DFT results

zircon-type EuVO4
functional: DFT-r2SCAN
theoretical band gap: 0.50 eV

ScMn6Ge6 (scandium manganese germanide) (#191)
functional: r2SCAN+DMFT at 600 K with a fixed double counting, paramagnetic, with an assumed rate for phonons
dc resistivity ρ at T = 600 K (DMFT): 160 uOhm cm
paramagnetic DMFT Seebeck coefficient at 600 K: -4 μV/K

KMg2FeAlSi3O12 (#1), (001) surface plane
functional: DFT-r2SCAN
γ_surf: 0.39 J/m^2

Hg2InBi5 (Cm)
functional: r2SCAN+rVV10
magnetic moment per atom: 0.00 Bohr magnetons per atom

ordered Mg0.75Hg0.25Te (#215)
functional: DFT-HSE06
theoretical band gap: 1.95 eV

intermetallic YZn11Al (#12), (20-1) surface plane
functional: DFT-r2SCAN
γ_surf: 1.18 J/m^2

Ti2SnO6 (titanium tin oxide) (#162)
functional: DFT-r2SCAN
largest eigenvalue of κ_lat (r2SCAN, phonon BTE, T = 300 K): 7.89 W/(m·K)

Ba4In6O13 (Iba2)
functional: strained cells' levels (r2SCAN, without spin-orbit coupling)
CBM deformation potential E_def: 2.7 eV